Formula & Case & Functional & Remark & Result \\
\hline
the aqueous cleavage of the Si-O bond of Si(CH3)3-OSiH3 (a cluster model of a low-k organosilicate) by H3PO4 with H3O⁺ & 3 further explicit waters, etchant at 1 mol/L, its parts already together, direct path with no adduct & LC-ωPBE-D3(BJ)/SMD//B3LYP-D4 & this method missed its lab check & Gibbs energy of the transition state relative to the separated reactants (Si-O forms, Si-O breaks and 2 H transfers, 25 °C) 94.3 kJ/mol; Gibbs energy of the product complex relative to the separated reactants (25 °C) 24.2 kJ/mol \\
cleavage of the Zn–O bond in the Zn(OH)(H$_{2}$O)$_{2}$–OSn(OH)$_{3}$ cluster (a model of In, Ga, Zn or Sn oxide, e.g. IGZO or ITO) by aqueous OH⁻ & hydrolysis reaction, 3 additional explicit waters, etchant concentration 1 mol/L & ωB97M-V/C-PCM//B3LYP-D4 & this method missed its lab check; includes the metal's uptake of water; the metal may hold too few waters; forms with a further bridge, which can be much lower, were left out & Gibbs energy of the transition state relative to the separated reactants (Zn-O forms and Zn-O breaks, 25 °C) -96.0 kJ/mol; Gibbs energy of the product complex relative to the separated reactants (25 °C) -117.4 kJ/mol \\
the aqueous cleavage of the In-O bond of In(OH)2(H2O)-OIn(OH)2(H2O) (a cluster model of In2O3) by water (helped by NH3) & 3 further explicit waters, etchant at 1 mol/L, hydrolysis & r2SCAN-D4/SMD//B3LYP-D4 & this method missed its lab check; in ωB97M-V/SMD it lies below a neighboring minimum, so is no barrier from that side; includes the metal's uptake of water; the metal may hold too few waters; forms with a further bridge, which can be much lower, were left out & Gibbs energy of the transition state relative to the separated reactants (In-O breaks, 25 °C) -37.4 kJ/mol \\
neutral hydrolysis of the Zr–N bond of Zr(OH)$_{3}$-NHZr(OH)$_{3}$ (a model cluster for the oxidized zirconium nitride surface) in water & neat H₂O, hydrolytic route, 3 added explicit H₂O & r2SCAN-D4/SMD//B3LYP-D4 & this method missed its lab check; no saddle was found, so a constrained structure stands in for it; includes the metal's uptake of water; the metal may hold too few waters; forms with a further bridge, which can be much lower, were left out & Gibbs energy of the transition state relative to the separated reactants (Zr-N breaks, 25 °C) -94.5 kJ/mol \\